First-principles data

Within DFT-HSE06, F on O's site next to Mg on Al's site in theta-Al2O3 in C2/m (charge +1, spin 1/2, on the O site with 3 Al at a mean 1.83 Å and the Al site with 6 O at a mean 1.93 Å, about C1 symmetry) (remark: HSE06, which gave the structure, may spread the hole too far) is found to have a total aluminum spin population of -0.01 electrons, a total fluorine spin population of 0.00 electrons, a total magnesium spin population of 0.00 electrons and a total oxygen spin population of 1.02 electrons.
Zirconium substituting for aluminum adjacent to a vacant aluminum site (Zr_{Al}–Vac_{Al}) in wurtzite AlN in P6_3mc (charge 0, spin 1, about Cs symmetry) was studied in PBEsol on HSE06 geometries, where its total aluminum spin population equals 0.04 electrons, its total nitrogen spin population equals 1.95 electrons and its total zirconium spin population equals 0.01 electrons.